First-principles data

PET-OMAD-S (machine-learned potential) predicts that Ga substituting for Al in Sr2AlO3H (I4mm) (1 in 9) has a ΔE$_{sub}$ of 2.88 eV.
r²SCAN gives substitutional bromine on the selenium site (Br$_\text{Se}$) in a sheet of PtTa$_{2}$S$_{4}$Se$_{2}$ (substituted fraction x = 1/10) a ΔE$_{sub}$ of 0.12 eV.
OFR2 predicts that Te substituting for P (site 3 of 4) in In2PAs (P3m1) (1 in 12) (remark: doubtful: it includes the strain energy of another functional's geometry) has a ΔE$_{sub}$ of 0.65 eV.
GGA-PBEsol predicts that Sn substituting for Si (10-fold site) in Ce5Si3 (I4/mcm) (1 in 12) has a ΔE$_{sub}$ of 0.29 eV.
HSE06 gives substitutional bismuth on the palladium site (Bi$_\text{Pd}$) in B2 PdCu (substituted fraction x = 1/16) a ΔE$_{sub}$ of -0.17 eV.
r²SCAN predicts that substitutional sulfur on the fluorine site (S$_\text{F}$) in SrCuF$_{4}$ (I4/mcm, no. 140) (substituted fraction x = 1/16) has a ΔE$_{sub}$ of 4.87 eV.
MS2 gives substitutional magnesium on the aluminum site (Mg$_\text{Al}$) in ordered In$_{0.5}$Al$_{0.5}$As (P3m1, no. 156) (substituted fraction x = 1/9) (remark: doubtful: it includes the strain energy of another functional's geometry) a ΔE$_{sub}$ of 0.47 eV.
WC predicts that Zn substituting for Au in LaAuO3 (P21/m) (1 in 6) (remark: doubtful: it includes the strain energy of another functional's geometry) has a ΔE$_{sub}$ of -1.27 eV.
PET-OMat-S (machine-learned potential) predicts that substitutional aluminum on the zinc site (Al$_\text{Zn}$) in RuCu$_{3}$Zn$_{4}$ (P4/mmm, no. 123) (substituted fraction x = 1/16) has a ΔE$_{sub}$ of -0.59 eV.
HSE06 predicts that substitutional lead on the aluminum site (Pb$_\text{Al}$) in In$_{3}$Ga$_{2}$AlAs$_{6}$ (Pm, no. 6) (substituted fraction x = 1/4) (remark: doubtful: it includes the strain energy of another functional's geometry) has a ΔE$_{sub}$ of 2.26 eV.
LDA predicts that Mo substituting for Ti in TiIrRhIn (I-4m2) (1 in 8) (remark: doubtful: it includes the strain energy of another functional's geometry) has a ΔE$_{sub}$ of 2.55 eV.
WC predicts that W substituting for Ta in TaNb3C4 (Pm-3m) (1 in 4) (remark: doubtful: it includes the strain energy of another functional's geometry) has a ΔE$_{sub}$ of 1.62 eV.